DFT results

DFT (r2SCAN) run on zirconium platinum nickel silicide (Zr₂Pt₃NiSi₄) in No. 115, Ni-site Zn, substitution level 1/4 finished: near-Fermi-level density of states (DOS, window half-width ≈ 0.4 eV) = 0.322 states/eV per atom
DFT (r2SCAN) run on In₂GeSTe₂ in No. 156 finished: near-Fermi-level density of states (DOS, window half-width ≈ 0.4 eV) = 0.285 states/eV per atom
DFT (r2SCAN) run on HfZrTiPtAu₂Al₃ in No. 6 finished: near-Fermi-level density of states (DOS, window half-width ≈ 0.4 eV) = 0.409 states/eV per atom, formation energy referenced to the Amm2 phases of HfZr₂PtAu₂Al₃ and HfTi₂PtAu₂Al₃ = 1.237 meV/atom
DFT (r2SCAN) run on Sr₅Ag₂In intermetallic in No. 69, neutral In-on-Ag antisite defect (site 2 of 2), 32-site supercell (remark: doubtful: a label or description may not fit the structure that was computed) finished: near-Fermi-level density of states (DOS, window half-width ≈ 0.4 eV) = 0.755 states/eV per atom
DFT (r2SCAN) run on SrHg₃ intermetallic in No. 194 finished: near-Fermi-level density of states (DOS, window half-width ≈ 0.4 eV) = 0.523 states/eV per atom
optB88-vdW run on Sn₆GeSi₅ in No. 6 finished: near-Fermi-level density of states (DOS, window half-width ≈ 0.4 eV) = 0.066 states/eV per atom
DFT-LDA run on Nb5Al in C2/m, Cd substituting for Al, 1 in 4 finished: near-Fermi-level density of states (DOS, window half-width ≈ 0.4 eV) = 0.944 states/eV per atom
r²SCAN+rVV10 run on calcium magnesium nitride (Ca₃MgN) in No. 221, Mg-site Pb, substitution level 1/8 finished: near-Fermi-level density of states (DOS, window half-width ≈ 0.4 eV) = 0.608 states/eV per atom
hybrid DFT (HSE06) run on calcium iridium boride (Ca₂IrB) in No. 160, neutral Ir vacancy, 28-site supercell finished: near-Fermi-level density of states (DOS, window half-width ≈ 0.4 eV) = 0.484 states/eV per atom
DFT (r2SCAN) run on Sc₂RuZn₄ intermetallic in No. 129, Zn-site Cu, substitution level 1/16 finished: near-Fermi-level density of states (DOS, window half-width ≈ 0.4 eV) = 0.374 states/eV per atom
optB86b-vdW run on Ru5Ni3 in P-6m2, Ag substituting for Ru (site 2 of 3), 20% Ag finished: near-Fermi-level density of states (DOS, window half-width ≈ 0.4 eV) = 1.273 states/eV per atom
DFT (PBEsol) run on La2O in P4/mmm, neutral O vacancy, 24-atom cell finished: near-Fermi-level density of states (DOS, window half-width ≈ 0.4 eV) = 1.007 states/eV per atom
SG4 run on MgIn₁₂Sn₃ intermetallic in No. 123 finished: near-Fermi-level density of states (DOS, window half-width ≈ 0.4 eV) = 0.453 states/eV per atom
r²SCAN+rVV10+SOC run on calcium copper oxide (CaCu₂O₃) in No. 59, Ca-site La, substitution level 1/8 finished: near-Fermi-level density of states (DOS, window half-width ≈ 0.4 eV) = 0.308 states/eV per atom
DFT (PBEsol) run on ordered IrIn₀.₂Al₀.₈ in No. 123, In-site Cd, substitution level 1/4 finished: near-Fermi-level density of states (DOS, window half-width ≈ 0.4 eV) = 0.229 states/eV per atom
HSE06+D3(BJ) run on Ti₂Sn₃SSe₉ in No. 1 finished: near-Fermi-level density of states (DOS, window half-width ≈ 0.4 eV) = 0.205 states/eV per atom
DFT (r2SCAN) run on RuCu₄Al₅ intermetallic in No. 8, neutral Cu vacancy (next to 6 Al, 3 Cu and 1 Ru), 30-site supercell finished: near-Fermi-level density of states (DOS, window half-width ≈ 0.4 eV) = 0.334 states/eV per atom
DFT (r2SCAN) run on Ag₉ZnIn₂ intermetallic in No. 123, neutral Ag interstitial, 24-site supercell finished: near-Fermi-level density of states (DOS, window half-width ≈ 0.4 eV) = 0.268 states/eV per atom
DFT (PBEsol) run on Ba3MgY3Se8 in R-3m, neutral Y vacancy, 30-atom cell finished: near-Fermi-level density of states (DOS, window half-width ≈ 0.4 eV) = 0.327 states/eV per atom
MS-PBEl run on Ba₂SrIn intermetallic in No. 99 finished: near-Fermi-level density of states (DOS, window half-width ≈ 0.4 eV) = 1.147 states/eV per atom
hybrid DFT (HSE06) run on scandium palladium phosphide (ScPdP) in No. 157, Pd-site Ag, substitution level 1/9 (remark: doubtful: the average over energy may be far from the value at the Fermi level itself, and can even change the other way) finished: near-Fermi-level density of states (DOS, window half-width ≈ 0.4 eV) = 0.145 states/eV per atom
DFT (PBEsol) run on MgCo6GaC2 in Fm-3m, neutral C vacancy, 40-atom cell finished: near-Fermi-level density of states (DOS, window half-width ≈ 0.4 eV) = 0.970 states/eV per atom, spin polarization near the Fermi level = -24.70 %, net magnetic moment of the simulation cell (spin only) = 7.651 Bohr magnetons, max. atomic spin moment m_s = 0.419 Bohr magnetons
r²SCAN+rVV10 run on Cr₃MnGa₂ intermetallic in No. 99, Ga-site Ge (next to 6 Cr, 4 Ga and 4 Mn), substitution level 1/8 finished: near-Fermi-level density of states (DOS, window half-width ≈ 0.4 eV) = 0.724 states/eV per atom
DFT (r2SCAN) run on AuSb₂F₁₂ in No. 2, neutral F vacancy (site 2 of 6), 30-site supercell (remark: doubtful: a label or description may not fit the structure that was computed) finished: near-Fermi-level density of states (DOS, window half-width ≈ 0.4 eV) = 0.194 states/eV per atom